Computed values

orthorhombic SnGa2MgN4 [Pmn2_1, #31], carriers: electrons by PBEsol, with the gap widened to HSE06's => optical dielectric constant ε∞ with the gap opened to match HSE06 5.3, static relative permittivity εr with the bandgap opened to match HSE06 9.9
tetragonal PdVTi2 (102) [P4/mmm, #123] by r2SCAN meta-GGA => surface energy per unit area 2.06 J/m²
monoclinic V4NiS8 [C2/m, #12] by r2SCAN meta-GGA => largest site-resolved magnetic moment 1.38 μB, saturation magnetisation μ_0M_s 0.00 T, energy by which FM order is favored over the best competing order -5 meV per magnetic atom
C15 Fe2Zr by r2SCAN meta-GGA => volumetric mass density 7.53 g/cm³, energy relative to competing phases -80 meV/atom, crystal binding energy relative to isolated atoms 5.21 eV atom⁻¹, total density of states (TDOS) at EF 0.60 per eV per atom [experimental value: density 7.69 g/cm³]
Sr3V2O8 [R-3m] by HSE06 hybrid DFT => net magnetic moment μ 0.00 μB/atom
KNd(CO3)2 [Pmn21], (100) surface by r2SCAN+rVV10 => surface energy per unit area 0.86 J/m²
Tb2OCl3 [C2/m], (10-1) surface by r2SCAN+rVV10 => surface energy per unit area 0.31 J/m²
monoclinic Bi2Pd3Sr (100) [C2/m, #12] by r2SCAN+rVV10 => electron work function 4.15 eV
monoclinic HgAg2Cl5 [C2/c, #15] by r2SCAN+rVV10 => bulk modulus 19 GPa
orthorhombic holmium chromite by r2SCAN meta-GGA => phonon mean-free-path at a normalised accumulated thermal conductivity of 0.5 at 300 K (Peierls–Boltzmann equation, r²SCAN) 87.1 nm, four-phonon scattering rate of heat-carrying phonons normalized to their total rate at 300 K (Boltzmann equation, r2SCAN functional) 9.2 %
monoclinic ScBiO4 [P2/c, #13], nonmagnetic calculation by HSE06 hybrid DFT => calculated band gap 2.79 eV
La3RhPd [P21/c], (011) surface by r2SCAN meta-GGA => electron work function 2.62 eV
cubic Mo2SrBaO6 (211) [Fm-3m, #225] by r2SCAN meta-GGA => electron work function 3.45 eV
cubic ordered In0.875Al0.125P (311) [F-43m, #216] by r2SCAN+rVV10 => surface energy per unit area 1.07 J/m²
rhombohedral PdZnF6 [R-3, #148], temperature: 300 by DFT (PBEsol) => largest eigenvalue of the κl tensor at 300 K (Peierls–Boltzmann equation, DFT-PBEsol) 7.53 W/(m·K), average κL at 300 K without isotope scattering (PBEsol, phonon BTE) 6.11 W/(m·K), proportion of heat-carrying phonon scattering caused by 4-phonon interactions at 300 K (Peierls-Boltzmann equation, DFT-PBEsol) 11.0 %, phonon mean free path at 50% cumulative lattice thermal conductivity at 300 K (BTE, PBEsol) 22.1 nm, a-axis lattice thermal conductivity at 300 K (BTE, PBEsol) 5.36 W/(m·K), b-axis lattice thermal conductivity κ_lat at 300 K (PBEsol, phonon BTE) 5.36 W/(m·K)
α-strontium metasilicate [C2/c, #15] by harmonic phonons in HSE06 (as a correction to r2SCAN's) => one-dimensional root-mean-square displacement of oxygen at 298 K (HSE06) 0.096 Å, centroid of the O partial phonon DOS (HSE06) 479 cm-1
monoclinic gallium tantalate (GaTaO4) [C2/m, #12] by r2SCAN meta-GGA => lattice thermal conductivity along the most conductive direction at 300 K (BTE, r2SCAN) 11.42 W/(m·K)
MgZnSi2P4 [I-4] by r2SCAN+rVV10 => calculated smallest valence-to-conduction band separation at the same k-point 1.54 eV
delafossite CuFeO2 [R-3m], gap: HSE06, wavelength: 589, thickness: 50 by r2SCAN+U with independent particles and HSE06's gap, at long wavelengths => zero-frequency IPA refractive index n(0) 2.50, long-wavelength birefringence in the independent-particle approximation 0.130
NbAs2 [C2/m], (40-1) surface by r2SCAN meta-GGA => surface energy per unit area 1.36 J/m²
orthorhombic InGd2SbO7 [Imma, #74] by r2SCAN, with HSE06's ε∞ => static εr 19.2
CuPt-type In0.5Ga0.5P by HSEsol => net magnetic moment μ 0.00 μB/atom
hexagonal CrNbSi (20-21) [P-62m, #189], nonmagnetic calculation by DFT (PBEsol) => surface energy per unit area 2.88 J/m²
hexagonal RhTc [P-6m2, #187] by r2SCAN meta-GGA => net magnetic moment μ 0.00 μB/atom
Mg3Te2Se [R-3m] by r2SCAN with independent particles and G0W0's gap => photovoltaic efficiency limit for an absorber thickness of 100 nm 0.9 %
h-yttrium indium oxide by HSE06 hybrid DFT => net magnetic moment μ 0.00 μB/atom
orthorhombic Sc2Si [Cmcm, #63] by r2SCAN meta-GGA => average volume per atom 20.5 A^3/atom
Y2W2C3 [C2/m], (31-1) surface by r2SCAN meta-GGA => surface energy per unit area 1.64 J/m²
monoclinic Sc3Te2Se2 [C2/m, #12] by Eliashberg theory (on r2SCAN's linear response, with PBEsol's spin-orbit correction) => Sommerfeld constant from r2SCAN with any spin-orbit coupling correction included 6.72 mJ/(mol K²), anisotropic Migdal–Eliashberg critical temperature Tc (r²SCAN, SOC-corrected where applicable) 0.0 K, λep 0.23, superconducting critical temperature Tc (isotropic Migdal–Eliashberg, r2SCAN, with any spin–orbit coupling correction) 0.0 K, λ × mean-squared phonon energy from r2SCAN (SOC correction included, if any) 92 meV², ω_log 17.0 meV
triclinic GaS2 [P-1, #2] by DD-r2SCANH with spin-orbit coupling => calculated band gap 2.68 eV
MgSiAsP [I212121] by r2SCAN meta-GGA => r2SCAN phonon thermal conductivity in the a direction at 300 K from Boltzmann transport theory 17.44 W/(m·K), r2SCAN lattice thermal conductivity κL in the b direction at 300 K from the phonon Boltzmann equation 19.11 W/(m·K), lattice contribution to the c-axis thermal conductivity at 300 K from Boltzmann transport theory at the r2SCAN level 16.45 W/(m·K), phonon mean-free-path at a normalised accumulated thermal conductivity of 0.5 at 300 K (Peierls–Boltzmann equation, r²SCAN) 200.2 nm, r2SCAN-BTE orientationally averaged lattice thermal conductivity at 300 K in the isotopically pure limit 17.92 W/(m·K), four-phonon scattering rate of heat-carrying phonons normalized to their total rate at 300 K (Boltzmann equation, r2SCAN functional) 7.1 %
Ta5Ga2As [I4/mcm] by r2SCAN+rVV10 => formation enthalpy -0.43 eV atom⁻¹